Calculated properties

formula, symmetry, system, theory, remark, apparent carrier conc. n_Hall at 295 K (from magnitude of avg. R_H) [×10²² cm⁻³], Hall mobility at 295 K normalized to a 1 nm mean free path [cm² V⁻¹ s⁻¹]
mitrofanovite Pt3Te4, No. 166, cell and coordinates from the r²SCAN meta-GGA, r2SCAN + Boltzmann transport with a constant mean free path, "this method missed its lab check; without dispersion, so weakly bound layers or chains may lie too far apart; so anisotropic that a polycrystal's value can lie far from the mean", 1.60, 1.81